compound	system	functional	result
gaseous GaCl2(NMe2)	name: dichloro(dimethylamido)gallium	ωB97M-V//ωB97X-D3(BJ)	Ga 4s share of the extra electron's orbital in the relaxed anion 31 %; Ga 4p share of the extra electron's orbital in the relaxed anion 24 %; Cl 3p share of the extra electron's orbital in the relaxed anion 18 %; N 2p share of the extra electron's orbital in the relaxed anion 14 %; share of the extra electron's orbital in the relaxed anion that lies outside the free atoms' occupied shells 7 %; root-mean-square radius of the extra electron's orbital in the relaxed anion 2.1 Å
gaseous GaMeCl	name: chloro(methyl)gallium	ωB97M-V//ωB97X-D3(BJ)	Ga 4s share of the extra electron's orbital in the relaxed anion 33 %; Ga 4p share of the extra electron's orbital in the relaxed anion 26 %; C 2p share of the extra electron's orbital in the relaxed anion 21 %; Cl 3p share of the extra electron's orbital in the relaxed anion 8 %; share of the extra electron's orbital in the relaxed anion that lies outside the free atoms' occupied shells 6 %; root-mean-square radius of the extra electron's orbital in the relaxed anion 2.1 Å
gaseous Ga(NH2)2	name: diamidogallium	ωB97M-V//ωB97X-D3(BJ)	Ga 4s share of the extra electron's orbital in the relaxed anion 40 %; Ga 4p share of the extra electron's orbital in the relaxed anion 25 %; N 2p share of the extra electron's orbital in the relaxed anion 20 %; H 1s share of the extra electron's orbital in the relaxed anion 5 %; share of the extra electron's orbital in the relaxed anion that lies outside the free atoms' occupied shells 7 %; root-mean-square radius of the extra electron's orbital in the relaxed anion 2.0 Å
gaseous GaCl2(OiPr)	name: dichloro(isopropoxo)gallium	ωB97M-V//ωB97X-D3(BJ)	Ga 4s share of the extra electron's orbital in the relaxed anion 35 %; Ga 4p share of the extra electron's orbital in the relaxed anion 26 %; Cl 3p share of the extra electron's orbital in the relaxed anion 23 %; O 2p share of the extra electron's orbital in the relaxed anion 6 %; share of the extra electron's orbital in the relaxed anion that lies outside the free atoms' occupied shells 6 %; root-mean-square radius of the extra electron's orbital in the relaxed anion 2.0 Å
gaseous GaOCl	name: chlorooxogallium	ωB97M-V//ωB97X-D3(BJ)	Ga 4s share of the extra electron's orbital in the relaxed anion 35 %; O 2p share of the extra electron's orbital in the relaxed anion 30 %; Ga 4p share of the extra electron's orbital in the relaxed anion 14 %; Cl 3p share of the extra electron's orbital in the relaxed anion 14 %; share of the extra electron's orbital in the relaxed anion that lies outside the free atoms' occupied shells 7 %; root-mean-square radius of the extra electron's orbital in the relaxed anion 2.0 Å
gaseous GaCl2(SMe)	name: dichloro(methanethiolato)gallium	ωB97M-V//ωB97X-D3(BJ)	Ga 4s share of the extra electron's orbital in the relaxed anion 32 %; Ga 4p share of the extra electron's orbital in the relaxed anion 23 %; Cl 3p share of the extra electron's orbital in the relaxed anion 19 %; S 3p share of the extra electron's orbital in the relaxed anion 18 %; share of the extra electron's orbital in the relaxed anion that lies outside the free atoms' occupied shells 8 %; root-mean-square radius of the extra electron's orbital in the relaxed anion 2.2 Å
gaseous GaCl(OH)2	name: chlorodihydroxogallium	ωB97M-V//ωB97X-D3(BJ)	Ga 4s share of the extra electron's orbital in the relaxed anion 36 %; Ga 4p share of the extra electron's orbital in the relaxed anion 23 %; O 2p share of the extra electron's orbital in the relaxed anion 16 %; Cl 3p share of the extra electron's orbital in the relaxed anion 11 %; share of the extra electron's orbital in the relaxed anion that lies outside the free atoms' occupied shells 9 %; root-mean-square radius of the extra electron's orbital in the relaxed anion 2.0 Å
gaseous Ga(OMe)3	name: trimethoxogallium	ωB97M-V//ωB97X-D3(BJ)	Ga 4s share of the extra electron's orbital in the relaxed anion 32 %; Ga 4p share of the extra electron's orbital in the relaxed anion 28 %; O 2p share of the extra electron's orbital in the relaxed anion 25 %; C 2p share of the extra electron's orbital in the relaxed anion 4 %; share of the extra electron's orbital in the relaxed anion that lies outside the free atoms' occupied shells 7 %; root-mean-square radius of the extra electron's orbital in the relaxed anion 2.0 Å